DFT results

Calculations on the gas-phase dissociative ionization e⁻ + SiF3 → SiF2⁺ + F + 2 e⁻ with ωB97M-V//ωB97X-D3(BJ) (remark: not checked against measurements) yield a thermodynamic threshold (T = 0 K) of 15.06 eV.
Calculations on the gas-phase dissociation RhCp(NH3) → Rh(NH3) + Cp with ωB97M-V//ωB97X-D3(BJ) (remark: not checked against measurements) yield a bond dissociation energy (BDE) at 0 K of 3.24 eV.
Calculations on a Zn atom (bonded to 4 O; 3.28 Å from the defect) at an O vacancy (charge +2; the missing O was bonded to 3 In and 1 Zn; nearest metals In at 1.8 Å, Zn at 2.2 Å, In at 2.4 Å, In at 2.6 Å and Zn at 3.3 Å) in InGaZnO4 (amorphous, quench rate = 270 K/ps) with HSE06 on r2SCAN geometries (remark: such values missed their lab check; a learned potential made the glass; includes a lasting rearrangement of the glass) yield a ⁶⁷Zn quadrupolar coupling constant C_Q of 16.4 MHz.
Calculations on cleavage of iodine from surface-bound AlBr2I, with AlBr2 and I both staying adsorbed, on Al3Ti(110) terminated by aluminum with optB88-vdW//rev-vdW-DF2 (remark: this method puts whole depositions too far uphill) yield a reaction energy E_rxn, non-interacting separate adsorbates of 0.01 eV.
Calculations on Sn_Se in free-standing monolayer InSe with HSE06 (remark: such sites, shapes and spins missed their lab check) yield a net spin magnetic moment (q = 0) of 0.0 μB, a Sn–Se bond length to the nearest neighbor (q = 0) of 2.73 Å, a net Bader charge of Sn in the 0 charge state of 0.04 e, a net spin magnetic moment (q = -1) of 1 μB, a Sn–In bond length to the nearest neighbor (q = -1) of 2.75 Å and a net Bader charge of Sn in the -1 charge state of -0.12 e.
With RPBE on rescaled r2SCAN geometries, we obtain for a freestanding nanowire (growth direction [010], diameter 0.6 nm) of orthorhombic nickel monosilicide [Pnma] (8 atoms per repeat, as Ni4Si4, 300 K, current along the wire) (remark: not checked against measurements) a ballistic conductance at -0.2 eV relative to the Fermi level of 1.84 G₀, a ballistic conductance at -0.1 eV relative to the Fermi level of 2.71 G₀, a ballistic conductance at +0.1 eV relative to the Fermi level of 4.76 G₀ and a ballistic conductance at +0.2 eV relative to the Fermi level of 2.85 G₀.
With rev-vdW-DF2, we obtain for Ga(NMe2)3 adsorbed on bare Cu(111) (coverage 0.67 per nm², intact) (remark: the same calculation in r2SCAN+rVV10 missed its lab check; counts from the monomer, though the vapour can be largely dimers) a binding energy to the surface (negative if bound) of -1.79 eV.
Calculations on the reaction Al(CH3CH(CH2)CH3)2(Cp)* → Al(CH3CH(CH2)CH3)2* + (Cp)* on Al-terminated θ-CuAl2(001) with optB88-vdW//rev-vdW-DF2 (remark: this method puts whole depositions too far uphill) yield a reaction energy E_rxn, non-interacting separate adsorbates of -0.34 eV.
With HSE06, we obtain for interstitial O in a stack of amorphous SiO2 between Pt(111) electrodes (1.0 Å from the electrode's outer plane at interface 2, 9.9×10¹³ per cm²) (remark: one site in one model; run without spin) a Bader electron transfer from the defect to the electrode of -0.74 and a Bader charge on O of -0.76 e.
With r2SCAN, we obtain for a fluorine–tin defect pair (F_O–Sn_Hf) in m-hafnia (charge -1, on the O site with 3 Hf at 2.04 to 2.14 Å) a Bader atomic charge at a single O site (distance to defect centre: 5.0 Å) of -1.29 e.
With r2SCAN+rVV10, we obtain for non-polar orthorhombic (Pbcn) HfO2 with Zr on 25% of the cation sites, with the dopants filling adjacent cation planes in turn, normal to the polar phase's a axis (stress-free, Hf24Zr8O64 cell) a mean Bader charge on Zr atoms of 2.71 e, a mean Bader charge on Hf atoms of 2.74 e and a mean Bader charge on O atoms of -1.37 e.
Calculations on Ti migration by the interstitial mechanism in zinc-blende GaAs [F-43m] (path: the lowest for long-range travel, charge +1) with HSE06 (remark: the same calculation in r2SCAN missed its lab check) yield a lowest eigenvalue of the saddle-point elastic dipole tensor relative to the orientation-averaged ground state (positive for lattice expansion) of 2.2 eV, an intermediate principal value of the saddle-point elastic dipole tensor relative to the orientation-averaged ground state (positive = expansive) of 5.5 eV and a largest principal value of the saddle-point elastic dipole tensor relative to the orientationally averaged ground-state dipole tensor (positive for lattice expansion) of 7.9 eV.
With optB88-vdW//rev-vdW-DF2, we obtain for cyclo[C(CHCH)CHCHCHCHCH]* → cyclo[C(CHCH)CCHCHCHCH]* + H* on Mo(321) (remark: not checked against measurements) a reaction energy E_rxn, non-interacting separate adsorbates of -0.09 eV.
Calculations on an ordered monolayer of the thiol C18H38S (R-SH → RS* + H*, R = octadecyl, H* on a surface anion) on clean monoclinic ZrO2(-111) (2.25 molecules per nm², 1 per cell) with optB88-vdW on rev-vdW-DF2 geometries (remark: this kind of calculation missed its lab check; such changes were mostly too negative) yield a ΔWF upon coating (vacuum-level offset, band bending not included) of -0.70 eV.
With HSE06, we obtain for hafnium in an interstitial position (Hf_i) in c-silicon (charge +1, spin 3/2, about Td symmetry, nucleus: Si with 4 Si at 2.32 to 2.35 Å, 4.84 Å from the atom with the most spin, mean of 4 alike) a spin density integrated over the atom's Voronoi cell of 0.015 electrons, an integrated s spin density inside the atomic PAW sphere of 0.003 electrons and a d-orbital spin population in the atom's PAW sphere of 0.002 electrons.
Calculations on an O atom (neighbours Zn at 1.94 Å (which has 4 O), In at 2.16 Å (6 O), In at 2.20 Å (5 O)) in In-Ga-Zn oxide (amorphous, 5:1:6 metal atomic ratio) (defect-free, quenched sample 1, 1 eV broadening, energy scale calibrated to ZnO's measured peak) with r2SCAN with half a core hole (remark: such values missed their lab check; a learned potential made the glass) yield an oxygen K-edge XAS onset (0.25 Mb cross-section threshold) of 530.72 eV, a center of gravity of the O K-edge absorption from 528 to 548 eV of 538.23 eV, an O K-edge NEXAFS peak position (1st of 4) of 532.9 eV, an O K-edge photoabsorption peak location (no. 2 of 4) of 536.1 eV, an oxygen K-edge NEXAFS peak position (3rd peak out of 4) of 540.0 eV and a position of the 4th of 4 absorption peaks at the O K edge of 542.2 eV.